At the DFT-HSE06 level, half-Heusler GeIrNb (+3% [111] uniaxial strain, lateral dimensions fixed) shows a computed minimum direct band gap of 1.880 eV.